DFT results

PBEsol (partly with r²SCAN force constants) + T-matrix and Boltzmann transport run on gallium arsenide, C on the As site, q = -1, n_def = 1 × 10²⁰ cm⁻³, no scattering by free carriers (remark: the same calculation in r2SCAN missed its lab check on dopants that give free carriers; the defect's scattering is probably a little low) finished: phononic thermal conductivity k_ph at 200 K = 39.4 W m⁻¹ K⁻¹, phononic thermal conductivity k_ph at 400 K = 20.3 W m⁻¹ K⁻¹, phononic thermal conductivity k_ph at 600 K = 13.4 W m⁻¹ K⁻¹
PBEsol (partly with r²SCAN force constants) + Boltzmann transport (3- and 4-phonon and isotope scattering) run on monoclinic gallium oxide, directionally averaged (remark: not checked against measurements) finished: phononic thermal conductivity k_ph at 200 K = 28.7 W m⁻¹ K⁻¹, phononic thermal conductivity k_ph at 300 K = 17.0 W m⁻¹ K⁻¹, phononic thermal conductivity k_ph at 400 K = 12.2 W m⁻¹ K⁻¹, phononic thermal conductivity k_ph at 600 K = 7.81 W m⁻¹ K⁻¹ [measured: thermal conductivity 21 W/(m K) (β)]
r²SCAN + T-matrix and Boltzmann transport run on rutile SnO2 (P42/mnm), Ge on Sn's site, neutral, 1e20 defects/cm³, averaged over directions (remark: this method missed its lab check) finished: phononic thermal conductivity k_ph at 200 K = 68.5 W m⁻¹ K⁻¹, phononic thermal conductivity k_ph at 400 K = 30.8 W m⁻¹ K⁻¹, phononic thermal conductivity k_ph at 600 K = 19.8 W m⁻¹ K⁻¹
PBEsol (partly with r²SCAN force constants) + T-matrix and Boltzmann transport run on gallium nitride, Al interstitial defect, q = +3, defect density 1×10²⁰ cm⁻³, without phonon-carrier scattering, orientational average (remark: the same calculation in r2SCAN missed its lab check on dopants that give free carriers; the defect's scattering is probably a little low) finished: phononic thermal conductivity k_ph at 200 K = 105 W m⁻¹ K⁻¹, phononic thermal conductivity k_ph at 400 K = 58.2 W m⁻¹ K⁻¹, phononic thermal conductivity k_ph at 600 K = 43.1 W m⁻¹ K⁻¹
PBEsol (partly with r²SCAN force constants) + T-matrix and Boltzmann transport run on 3C-SiC (F-43m), Bi on Si's site, charge +1, no free-carrier scattering, 1e20 defects/cm³ (remark: the same calculation in r2SCAN missed its lab check on dopants that give free carriers; the defect's scattering is probably a little low; from a small supercell, whose images affect the defect strongly) finished: phononic thermal conductivity k_ph at 200 K = 190 W m⁻¹ K⁻¹, phononic thermal conductivity k_ph at 400 K = 135 W m⁻¹ K⁻¹, phononic thermal conductivity k_ph at 600 K = 102 W m⁻¹ K⁻¹
r²SCAN + T-matrix and Boltzmann transport run on ZnInGaO4 (R3m), Sn on Ga's site, ordered model, charge +1, no free-carrier scattering, 1e20 defects/cm³, averaged over directions (remark: this method missed its lab check on dopants that give free carriers; the defect's scattering is probably a little low; the real, disordered material conducts heat much less well) finished: phononic thermal conductivity k_ph at 200 K = 39.2 W m⁻¹ K⁻¹, phononic thermal conductivity k_ph at 400 K = 16.4 W m⁻¹ K⁻¹, phononic thermal conductivity k_ph at 600 K = 10.5 W m⁻¹ K⁻¹
PBEsol (partly with r²SCAN force constants) + T-matrix and Boltzmann transport run on zinc-blende Ge0.5Si0.5 (No. 216), W interstitial defect, ordered host, 1×10²⁰ defects per cm³ in charge state 0 (remark: the same calculation in r2SCAN missed its lab check; from a small supercell, whose images affect the defect strongly; the real, disordered material conducts heat much less well; the force constants are rough) finished: phononic thermal conductivity k_ph at 200 K = 42.5 W m⁻¹ K⁻¹, phononic thermal conductivity k_ph at 400 K = 25.5 W m⁻¹ K⁻¹, phononic thermal conductivity k_ph at 600 K = 19.4 W m⁻¹ K⁻¹
PBEsol (partly with r²SCAN force constants) + T-matrix and Boltzmann transport run on boron nitride (No. 216), Sb on the B site, neutral charge state, defect density 1×10²⁰ cm⁻³ (remark: the same calculation in r2SCAN missed its lab check; from a small supercell, whose images affect the defect strongly) finished: phononic thermal conductivity k_ph at 200 K = 304 W m⁻¹ K⁻¹, phononic thermal conductivity k_ph at 400 K = 211 W m⁻¹ K⁻¹, phononic thermal conductivity k_ph at 600 K = 193 W m⁻¹ K⁻¹
r²SCAN + T-matrix and Boltzmann transport run on corundum (alumina), Na on the Al site, q = -2, defect density 1×10²⁰ cm⁻³, without phonon-carrier scattering, orientational average (remark: this method missed its lab check on dopants that give free carriers; the defect's scattering is probably a little low) finished: phononic thermal conductivity k_ph at 200 K = 60.8 W m⁻¹ K⁻¹, phononic thermal conductivity k_ph at 400 K = 24.2 W m⁻¹ K⁻¹, phononic thermal conductivity k_ph at 600 K = 15.9 W m⁻¹ K⁻¹
HSE06 (partly with r²SCAN force constants) + T-matrix and Boltzmann transport run on indium arsenide, Zn on the In site, q = -1, n_def = 1 × 10²⁰ cm⁻³, no scattering by free carriers (remark: the same calculation in r2SCAN missed its lab check on dopants that give free carriers; the defect's scattering is probably a little low; the change in the bonds probably reaches beyond the atoms calculated) finished: phononic thermal conductivity k_ph at 200 K = 36.3 W m⁻¹ K⁻¹, phononic thermal conductivity k_ph at 400 K = 17.1 W m⁻¹ K⁻¹, phononic thermal conductivity k_ph at 600 K = 10.6 W m⁻¹ K⁻¹
PBEsol (partly with r²SCAN force constants) + T-matrix and Boltzmann transport run on aluminum arsenide, Mo on the Al site, charge state +1, 2 unpaired electrons, free-carrier scattering neglected, defect concentration 1 × 10²⁰ cm⁻³ (remark: the same calculation in r2SCAN missed its lab check on dopants that give free carriers; the defect's scattering is probably a little low; leaves out scattering by the defect's spin or reorientation) finished: phononic thermal conductivity k_ph at 200 K = 45.6 W m⁻¹ K⁻¹, phononic thermal conductivity k_ph at 400 K = 26.0 W m⁻¹ K⁻¹, phononic thermal conductivity k_ph at 600 K = 18.2 W m⁻¹ K⁻¹
HSE06 (partly with r²SCAN force constants) + Boltzmann transport (3- and 4-phonon and isotope scattering) run on m-hafnium oxide, directionally averaged (remark: not checked against measurements; the host's anharmonic force constants fit less well than usual) finished: phononic thermal conductivity k_ph at 200 K = 21.7 W m⁻¹ K⁻¹, phononic thermal conductivity k_ph at 300 K = 13.1 W m⁻¹ K⁻¹, phononic thermal conductivity k_ph at 400 K = 9.49 W m⁻¹ K⁻¹, phononic thermal conductivity k_ph at 600 K = 6.31 W m⁻¹ K⁻¹ [measured: thermal conductivity 1.67 W/(m K) (monoclinic, 311 K)]
PBEsol (partly with r²SCAN force constants) + T-matrix and Boltzmann transport run on zinc-blende boron phosphide (No. 216), vacancy on B's site, q = -3, n_def = 1 × 10²⁰ cm⁻³, no scattering by free carriers (remark: the same calculation in r2SCAN missed its lab check on dopants that give free carriers; from a small supercell, whose images affect the defect strongly; a lower structure may have been missed; this charge state may not be the stable one) finished: phononic thermal conductivity k_ph at 200 K = 263 W m⁻¹ K⁻¹, phononic thermal conductivity k_ph at 400 K = 124 W m⁻¹ K⁻¹, phononic thermal conductivity k_ph at 600 K = 89.1 W m⁻¹ K⁻¹
HSE06 (partly with r²SCAN force constants) + T-matrix and Boltzmann transport run on silicon, Pt on a lattice site, 1 × 10²⁰ cm⁻³ defects in the +1 charge state, 1 unpaired electron each, excluding scattering by free carriers (remark: the same calculation in r2SCAN missed its lab check on dopants that give free carriers; leaves out scattering by the defect's spin or reorientation; rough, as its electronic state depends on the k-points) finished: phononic thermal conductivity k_ph at 200 K = 50.5 W m⁻¹ K⁻¹, phononic thermal conductivity k_ph at 400 K = 35.2 W m⁻¹ K⁻¹, phononic thermal conductivity k_ph at 600 K = 27.4 W m⁻¹ K⁻¹
PBEsol (partly with r²SCAN force constants) + T-matrix and Boltzmann transport run on zinc-blende boron arsenide, Sn on the As site, q = -1, n_def = 1 × 10²⁰ cm⁻³, no scattering by free carriers (remark: the same calculation in r2SCAN missed its lab check on dopants that give free carriers) finished: phononic thermal conductivity k_ph at 200 K = 262 W m⁻¹ K⁻¹, phononic thermal conductivity k_ph at 400 K = 160 W m⁻¹ K⁻¹, phononic thermal conductivity k_ph at 600 K = 122 W m⁻¹ K⁻¹
r²SCAN + T-matrix and Boltzmann transport run on zinc oxide, Ge on the Zn site, q = +2, defect density 1×10²⁰ cm⁻³, without phonon-carrier scattering, orientational average (remark: this method missed its lab check on dopants that give free carriers; the defect's scattering is probably a little low) finished: phononic thermal conductivity k_ph at 200 K = 57.6 W m⁻¹ K⁻¹, phononic thermal conductivity k_ph at 400 K = 27.3 W m⁻¹ K⁻¹, phononic thermal conductivity k_ph at 600 K = 17.4 W m⁻¹ K⁻¹